B2GP-PLYP-D3(BJ)//ωB97X-D3(BJ) predicts that the gas-phase dissociative ionization e⁻ + ZrCl(NMe2)2 → Zr(NMe2)2 + Cl⁺ + 2 e⁻ (remark: not checked against measurements; a ground state's spin is unsure) has an Eth (thermochemical, 0 K) of 18.43 eV.

r2SCAN-D4//ωB97X-D3(BJ) gives the gas-phase ion-pair formation e⁻ + AsMe2(NCO) → AsMe2⁺ + NCO⁻ + e⁻ (remark: not checked against measurements) an Eth (thermochemical, 0 K) of 7.97 eV.